AlAu3O6 [No. 12], +0.5% uniaxial strain along [010] / PET-OMAD-S (machine-learned potential) / atomic volume 12.1 Å³ per atom
FeCu2Ga [Fm-3m], at 6 GPa / DFT-r2SCAN / magnetic moment 0.74 Bohr magnetons per atom